Calculated properties

The reaction PH3(g) → PH2* + H* (dissociative adsorption) at two neighbouring rebonded atoms at a step's foot (bare Si and bare Si) on clean Si(001)-2×1 with rebonded SB steps (4.73 nm² cell) was studied in rev-vdW-DF2//r2SCAN+rVV10 (remark: not checked against measurements; other bonds change too; the steps were kept buckled, though a level form with spins is lower in some methods), where its precursor-state adsorption energy before reaction (negative = bound) equals -1.17 eV.
Within r2SCAN+rVV10, the etch step (*O)2SiF2 + COF2(g) → (*O)SiF3 + *OCOF (COF2 breaking the Si-O back bond; once the site has reacted with 1 HF) on amorphous SiO2 surface bearing 4.1 OH per square nanometer (Si site, starting coordination 2 F (1.57, 1.58 Å) + 2 O (1.59, 1.61 Å), rupture of the 1.61 Å bond, lateral cell area 1.45 nm²) (remark: not checked against measurements; one patch of a glass that a learned potential made; one site of one small amorphous model; the surface is metastable, as it has a lower form) is found to have an adsorption energy of the pre-reaction complex (negative if exothermic) of -0.57 eV, an energy of reaction (infinitely separated reactants to product) of -0.60 eV and an E(product) − E(separated reactants) at the best site found of -0.89 eV.
The etch step (*Ge)(*Si)GeCl2 + HCl(g) → (*Si)GeCl3 + *GeH (HCl breaking the Ge-Ge back bond; once the site has reacted with 1 Cl2) on Si0.5Ge0.5(100)-2×1 with one Cl saturating the dangling bond of each dimer atom (at the Ge that starts bonded to Cl at 2.18, Cl at 2.27, Si at 2.44 and Ge at 2.52 Å, whose 2.52 Å bond breaks, 1.22 nm² cell) was studied in RPBE//r2SCAN+rVV10 (remark: not checked against measurements; includes the strain of a crowded layer; one random arrangement of the alloy), where its adsorption energy of the pre-reaction complex (negative if exothermic) equals 0.07 eV and its energy of reaction (infinitely separated reactants to product) equals 0.50 eV.
The reaction H(g) + H* → H2(g) (abstraction by a radical) at a surface Si atom on H-covered 4H-SiC(0001) (in-plane supercell area 0.98 nm²) was studied in r2SCAN+rVV10 (remark: not checked against measurements), where its precursor-state adsorption energy before reaction (negative = bound) equals -0.06 eV, its E(separated products) − E(separated reactants) equals -0.75 eV, its ΔE_rxn from the separated reactants to the adsorbed products, prior to desorption equals -0.78 eV and its desorption energy of the volatile product equals 0.03 eV.